Calculated properties

* AlSb, Si_Al center, relaxed off-site Si, interstitial–vacancy-like configuration, defect charge -1: DFT (r2SCAN) d(Si–Sb) for the 4th closest Sb atom among the neighbours of Si and of its initial site 4.09 angstrom, longitudinal spring constant between silicon and its 4th nearest antimony atom among the neighbors of its relaxed and initial positions 0.2 eV/Å²